First-principles data

Task: estimate the HSE06 result for Ni3AlAg2Cu9 [Cm] (remark: doubtful: it includes the strain energy of another functional's geometry).
Answer: energy relative to the composition-weighted average of NiAgCu3 and NiAlCu3 in their R3m forms -23.50 meV atom⁻¹